| Compound | Space group | Method | Volume per atom [Å³/atom] |
|---|---|---|---|
| tetragonal Pd3Sc2Zr | P4/mmm, tetragonal | r2SCAN | 18.0 |